Calculated properties

According to r2SCAN, orthorhombic NbVCr (space group Imma, no. 74) has a net magnetic moment μ of 0.00 Bohr magnetons per atom. At the r2SCAN level, trigonal Ca2Ag4In3 (space group P-3m1, no. 164) shows a V_zz(Ca) of 0.20 ×10²¹ V/m², an asymmetry parameter of the electric field gradient at Ca of 0.00, a size of the Ca NMR quadrupolar coupling C_Q of 0.196 MHz and a highest ν_NQR(Ca) of 0.042 MHz. According to r2SCAN+rVV10, monoclinic K2PuBr2Cl4 (space group C2/m, no. 12) has an electron effective mass along [100] of 12 mₑ and a b-axis electron effective mass of 33 mₑ. At the r2SCAN+rVV10 level, monoclinic CHKN4O (space group P21/c, no. 14) shows a formation energy of -0.45 eV per atom.